crystal  symmetry  system  method  remark  result
LiNb13O33  C2/m  +0.75% shear strain between [100] and [010]  DFT-HSE06  doubtful: the cells may differ in a second way, such as a distortion that only some of them made, so their differences needn't come from the stated change  calculated band gap 3.32 eV
Ga4Al2PSb5  R3  -3% biaxial strain in the (10-10) plane  DFT-HSE06  -  volume 26.3 Å³/atom
N1 O2 Tl1  P3121, #152  +2.4% biaxial strain in the (0001) plane  DFT-HSE06  -  calculated band gap 3.34 eV
Br6 Li2 Re1  P-31m, #162  -  r²SCAN+rVV10  not the ground state  lattice constant a 6.539 Å; lattice constant c 6.222 Å; density 4.897 g/cm³; mean distance to the nearest neighbour 2.560 Å
Al2 In2 Pb1 Sr1 Te8  P422, #89  -  DFT-PBEsol  -  lowest optical phonon at the zone centre (negative if imaginary) 30.45 cm⁻¹
Ca1 I1 N1 Sr1  R-3m, #166  -  DFT-PBEsol  -  shear modulus (Hill average) 30.78 GPa; Young's modulus (Hill average) 76.83 GPa; elastic constant C11 99.91 GPa; elastic constant C12 34.29 GPa; elastic constant C13 24.63 GPa
Mg2 N3 Ta1  C2/c, #15  +0.75% uniaxial strain along [010]  DFT-PBEsol  -  volume 12.2 Å³/atom
Au1 Bi4 Cu1 In2  P3m1, #156  +0.5% biaxial strain in the (0001) plane  N12  -  density of states within about 0.2 eV of the Fermi level 0.505 states/eV per atom